First-principles data

1. hydroxyl-terminated wurtzite ZnO(0001) with bridging OH at a surface density of 5.6 nm⁻², surface Zn atom (bonded to 3 O, and to C of the adsorbate; 1.2 Å below the adsorbate-free surface's top heavy atom) beside intact adsorbed acetylacetone (enol), coverage 0.92 × 10¹⁴ cm⁻²: r²SCAN ΔSCF on r²SCAN+rVV10 geometries (remark: the slab has an unscreened polarization field; the slab's own field lowers the top's lines by roughly 0.2 eV against the substrate's; at best metastable, as a reacted form is lower; a bond of the surface opens) Zn 2p3/2 binding energy shift relative to the substrate peak 0.28 eV, Zn 2p3/2 XPS shift due to initial-state effects, measured from the substrate's own peak 0.50 eV